* LaScWO6 [P312]: evGW@r²SCAN calculated minimum direct band gap 5.873 eV